DFT results

rhombohedral Zn2Al2S5 (space group R-3m, No. 166) / r2SCAN+rVV10 / density: 3.33 g/cm³ / cohesive energy: 3.93 eV/atom
orthorhombic Ca2Mn2O5 (space group Pbam, No. 55) / r²SCAN / density: 4.41 g/cm³ / energy above competing phases: 7 meV/atom / cohesive energy: 5.41 eV/atom
rhombohedral Sc6Mg2H11 (space group R3m, No. 160), no spin / r²SCAN / density: 2.61 g/cm³ / cohesive energy: 3.43 eV/atom / states at Fermi level: 0.28 per eV per atom
orthorhombic Li5In2Al3S10 (space group C222, No. 21) / r2SCAN+rVV10 / density: 2.67 g/cm³ / energy above competing phases: 3 meV/atom / cohesive energy: 4.10 eV/atom
KTiF5 (space group Ima2) / r²SCAN / density: 2.97 g/cm³ / cohesive energy: 5.01 eV/atom
BiGaIrO6 (space group P312) / r²SCAN / density: 8.38 g/cm³ / cohesive energy: 4.50 eV/atom
monoclinic PbS (space group P21/m, No. 11) / r²SCAN / density: 4.21 g/cm³ / energy above competing phases: 106 meV/atom / cohesive energy: 3.45 eV/atom; vs measured: PbS (NaCl type, Fm-3m): cohesive energy = 2.947 eV per atom; PbS (cubic, Fm-3m): density = 7.6 g/cm³ (298 K)
LaCuSe2 (space group P21/c) / r2SCAN+D4 / density: 6.49 g/cm³ / energy above competing phases: -11 meV/atom; vs measured: density = 6.65 g/cm³ (monoclinic, X-ray)
Mn2V4O13 (space group P-1) / r2SCAN+U / density: 3.16 g/cm³
C4Cl4 (space group P-1) / r2SCAN+rVV10 / density: 1.97 g/cm³ / energy above competing phases: 421 meV/atom / cohesive energy: 4.29 eV/atom
tetragonal SmRu2SiP (space group I4mm, No. 107) / GGA-PBE / density: 8.24 g/cm³ / energy above competing phases: -51 meV/atom / states at Fermi level: 0.35 per eV per atom
paratellurite (TeO2) / r²SCAN / density: 5.86 g/cm³ / energy above competing phases: -63 meV/atom / cohesive energy: 3.71 eV/atom; vs measured: density = 6 g/cm³ (α (paratellurite), single crystal), cohesive energy = 241.8 kcal/mol
Pa6Ni16Si7 (space group Fm-3m) / r²SCAN / density: 10.27 g/cm³ / energy above competing phases: 55 meV/atom / cohesive energy: 5.61 eV/atom / states at Fermi level: 0.41 per eV per atom
tetragonal Be2SeS (space group I-42d, No. 122) / r2SCAN+rVV10 / density: 3.43 g/cm³ / energy above competing phases: 10 meV/atom / cohesive energy: 4.47 eV/atom
monoclinic Cs12Fe2Mo3O18 (space group Cm, No. 8) / r2SCAN+U / density: 4.27 g/cm³ / energy above competing phases: 17 meV/atom
Sc5FeSb3 (space group P63/mcm) / r²SCAN / density: 5.61 g/cm³ / cohesive energy: 4.35 eV/atom / states at Fermi level: 0.579 per eV per atom